Calculations on HgGaAsS (R3m) with r2SCAN yield an energy of formation of -0.39 eV/atom.
With r2SCAN, we obtain for Ta2TiC3 (Immm) an energy of formation of -0.90 eV/atom.
Calculations on Mg5Co (P4/mmm) with SCAN yield an energy of formation of 0.10 eV/atom.
With r2SCAN, we obtain for SrSn4Se2S3 (Imm2) an energy of formation of -0.80 eV/atom.
Calculations on Hf4Ga2CN (P-3m1) with optB88-vdW (remark: doubtful: it includes the strain energy of another functional's geometry) yield an energy of formation of -1.12 eV/atom.
Calculations on MgMn2Se2Te (Imm2) with HSE06 (remark: not the ground state) yield an energy of formation of -1.03 eV/atom.
With LDA, we obtain for La2Se3 (Pnma) (remark: doubtful: it includes the strain energy of another functional's geometry) an energy of formation of -2.03 eV/atom. As measured, La2Se3 (I-43d) has a formation enthalpy of -933.5 kJ/mol.
With r2SCAN, we obtain for Zr2InC MAX phase an energy of formation of -0.87 eV/atom.
Calculations on CaCdZn2S4 (Amm2) with r²SCAN+D3(BJ)-ATM yield an energy of formation of -1.22 eV/atom.
With r²SCAN+SOC, we obtain for MgTiCu4 (F-43m) an energy of formation of -0.07 eV/atom.
Calculations on VMo5Al2 (P-4m2) with PBEsol yield an energy of formation of -0.25 eV/atom.
Calculations on MgCdZn2O4 (Pmm2) with LDA (remark: doubtful: it includes the strain energy of another functional's geometry) yield an energy of formation of -1.85 eV/atom.
With PBEsol, we obtain for Hf3WC4 (Pm-3m) an energy of formation of -0.73 eV/atom.
Calculations on SrPtSn (P4/nmm) with PBEsol yield an energy of formation of -0.74 eV/atom.
Calculations on MgScRh4 (F-43m) with optB88-vdW (remark: doubtful: it includes the strain energy of another functional's geometry) yield an energy of formation of -0.52 eV/atom.
With AM05, we obtain for Pd2CuGa (P4/mmm) an energy of formation of -0.51 eV/atom.